{"compound": "Pt2PdNi6", "space_group": "P42/mnm, tetragonal", "method": "r²SCAN", "C13 [GPa]": 167.7, "C33 [GPa]": 287.4, "C44 [GPa]": 107.9, "largest single-site spin moment (m_max) [Bohr magnetons]": 0.893, "ν (Hill average)": 0.318, "v_L (polycrystal) [km/s]": 5.039}
{"compound": "Cd2Zn3S2Se3", "space_group": "R3m, rhombohedral", "method": "PBEsol", "C13 [GPa]": 41.64, "C33 [GPa]": 113.7, "C44 [GPa]": 19.79, "ν (Hill average)": 0.336, "v_L (polycrystal) [km/s]": 4.249, "transverse elastic wave velocity in the polycrystal [km/s]": 2.114}
{"compound": "Pd2Ni3", "space_group": "R-3m, rhombohedral", "method": "PBEsol", "C13 [GPa]": 133.8, "C33 [GPa]": 361.9, "C44 [GPa]": 73.86, "largest single-site spin moment (m_max) [Bohr magnetons]": 0.775, "ν (Hill average)": 0.324, "v_L (polycrystal) [km/s]": 5.567}
{"compound": "Fe6Co", "space_group": "R-3, rhombohedral", "method": "PBEsol", "C13 [GPa]": 121.0, "C33 [GPa]": 375.6, "C44 [GPa]": 88.61, "largest single-site spin moment (m_max) [Bohr magnetons]": 2.318, "ν (Hill average)": 0.291, "v_L (polycrystal) [km/s]": 6.302}
{"compound": "Hf2TaNi", "space_group": "P4/mmm", "method": "PBEsol", "C13 [GPa]": 148.4, "C33 [GPa]": 167.4, "C44 [GPa]": 77.81, "ν (Hill average)": 0.365, "v_L (polycrystal) [km/s]": 3.958, "transverse elastic wave velocity in the polycrystal [km/s]": 1.827}
{"compound": "Nb2AuC", "space_group": "R3m", "method": "PBEsol", "C13 [GPa]": 166.5, "C33 [GPa]": 333.4, "C44 [GPa]": 61.16, "ν (Hill average)": 0.345, "v_L (polycrystal) [km/s]": 5.224, "transverse elastic wave velocity in the polycrystal [km/s]": 2.539}
{"compound": "BaMgAsH", "space_group": "P4/nmm, tetragonal", "method": "PBEsol", "C13 [GPa]": 27.91, "C33 [GPa]": 40.27, "C44 [GPa]": 30.98, "ν (Hill average)": 0.225, "v_L (polycrystal) [km/s]": 4.088, "transverse elastic wave velocity in the polycrystal [km/s]": 2.434}
{"compound": "FeCo2Ni2", "space_group": "I4mm, tetragonal", "method": "r²SCAN", "C13 [GPa]": 170.1, "C33 [GPa]": 274.4, "C44 [GPa]": 113.8, "largest single-site spin moment (m_max) [Bohr magnetons]": 2.921, "ν (Hill average)": 0.327, "v_L (polycrystal) [km/s]": 5.958}
{"compound": "Ni8Cu", "space_group": "I4/mmm, tetragonal", "method": "PBEsol", "C13 [GPa]": 183.1, "C33 [GPa]": 302.3, "C44 [GPa]": 138.6, "largest single-site spin moment (m_max) [Bohr magnetons]": 0.593, "ν (Hill average)": 0.308, "v_L (polycrystal) [km/s]": 6.144}
{"compound": "Cu2MoSe4", "space_group": "I-42m, tetragonal", "method": "rVV10", "C13 [GPa]": 14.56, "C33 [GPa]": 33.40, "C44 [GPa]": 11.30, "ν (Hill average)": 0.254}
{"compound": "ScBi2InO6", "space_group": "R3, rhombohedral", "method": "PBEsol", "C13 [GPa]": 59.69, "C33 [GPa]": 130.1, "C44 [GPa]": 42.81, "ν (Hill average)": 0.325}
{"compound": "IrRh6Co7", "space_group": "P3m1, trigonal", "method": "PBEsol", "C13 [GPa]": 153.6, "C33 [GPa]": 446.8, "C44 [GPa]": 101.1, "largest single-site spin moment (m_max) [Bohr magnetons]": 1.814, "ν (Hill average)": 0.291}